Simulation summary

| crystal | system | theory | remark | result |
|---|---|---|---|---|
| ferroelectric o-phase (Pca21) Hf₀.₅Zr₀.₅O₂ (001) layer between two grounded O-terminated RuO₂ (100) contacts | 8 cation planes thick, ordered alloy, rutile RuO2 strained to fit the film, abrupt single-domain model, polarization counted from cubic fluorite, with 1/2 O removed and 1/2 N added for each outermost cation at its top interface, polarized away from the top interface | PBEsol on r²SCAN+rVV10 geometries | not checked against measurements; an electrode reconstructed; an energy is sensitive to spin; the reference film became distorted at an interface; includes any change in the interface's reconstruction | energy change from the stoichiometric interface (relative to O2 and N2 at 0 K, uncorrected) 2.48 eV per O replaced |
| a shorted capacitor of polar (Pca21) Hf0.5Zr0.5O2 (001) between O-ended IrO2(100) electrodes | 8 cation planes thick, ordered alloy, rutile IrO2 strained to fit the film, abrupt single-domain model, polarization counted from cubic fluorite, with 1/2 O removed and 1/2 F added for each outermost cation at its top interface, polarized away from the top interface | LDA on r²SCAN+rVV10 geometries | not checked against measurements; the reference film became distorted at an interface; includes any change in the interface's reconstruction | energy change from the stoichiometric interface (relative to O2 and F2 at 0 K, uncorrected) -1.10 eV per O replaced |
| ferroelectric o-phase (Pca21) Hf₀.₅Zr₀.₅O₂ (001) layer between two grounded Ti-terminated TiN (111) contacts | 8 cation planes thick, ordered alloy, rock-salt TiN strained to fit the film, abrupt single-domain model, polarization counted from cubic fluorite, with 1/2 O removed and 1/2 F added for each outermost cation at its top interface, polarized toward the top interface | PBEsol on r²SCAN+rVV10 geometries | not checked against measurements; the reference film became distorted at an interface; includes any change in the interface's reconstruction | energy change from the stoichiometric interface (relative to O2 and F2 at 0 K, uncorrected) 0.75 eV per O replaced |
| slab of Pca2_1 Hf₀.₅Zr₀.₅O₂(111) in contact on both sides with the (111) surface of short-circuited iridium electrodes | 6 cation planes thick, ordered alloy, fcc Ir strained to fit the film, abrupt single-domain model, polarization counted from cubic fluorite, with 1/2 O removed and 1/2 N added for each outermost cation at its top interface, polarized away from the top interface | LDA on r²SCAN+rVV10 geometries | not checked against measurements; includes any change in the interface's reconstruction | energy change from the stoichiometric interface (relative to O2 and N2 at 0 K, uncorrected) 2.48 eV per O replaced |
| short-circuited W(110)/HfO₂(001)/W(110) capacitor with a polar Pca2_1 film | 8 cation planes thick, bcc W strained to fit the film, abrupt single-domain model, polarization counted from cubic fluorite, with 1/2 O removed and 1/2 N added for each outermost cation at its top interface, polarized away from the top interface | PBEsol with a finer k-mesh on r²SCAN+rVV10 geometries | not checked against measurements; includes any change in the interface's reconstruction | energy change from the stoichiometric interface (relative to O2 and N2 at 0 K, uncorrected) 1.88 eV per O replaced |
| ferroelectric o-phase (Pca21) HfO₂ (001) layer between two grounded Ti-terminated TiN (111) contacts | 8 cation planes thick, rock-salt TiN strained to fit the film, abrupt single-domain model, polarization counted from cubic fluorite, with 1/2 O removed and 1/2 N added for each outermost cation at its top interface, polarized away from the top interface | spin-polarized r²SCAN+rVV10 on geometries relaxed without spin | not checked against measurements; includes any change in the interface's reconstruction | energy change from the stoichiometric interface (relative to O2 and N2 at 0 K, uncorrected) 1.94 eV per O replaced |